DFT results

compound & system & theory & result \\
\hline
alpha-aluminium trifluoride & tin substitutional on aluminum & DD-RSH-CAM & nearest-neighbour distance d$_{NN}$ of Sn (neighbour: F), charge +1 1.91 Å; distance of the Sn atom from the lattice site, charge +1 0.00 Å; nearest-neighbour distance d$_{NN}$ of Sn (neighbour: F), charge 0 2.05 Å; distance of the Sn atom from the lattice site, charge 0 0.01 Å; nearest-neighbour distance d$_{NN}$ of Sn (neighbour: F), charge -1 2.18 Å; distance of the Sn atom from the lattice site, charge -1 0.34 Å \\
cubic calcium difluoride & tin substitutional on calcium & HSE06 & nearest-neighbour distance d$_{NN}$ of Sn (neighbour: F), charge -4 2.40 Å; distance of the Sn atom from the lattice site, charge -4 0.86 Å \\
orthorhombic yttrium(III) fluoride & tin substitutional on yttrium & r²SCAN & nearest-neighbour distance d$_{NN}$ of Sn (neighbour: F), charge +1 2.06 Å; distance of the Sn atom from the lattice site, charge +1 0.03 Å; nearest-neighbour distance d$_{NN}$ of Sn (neighbour: F), charge -3 2.23 Å; distance of the Sn atom from the lattice site, charge -3 0.48 Å \\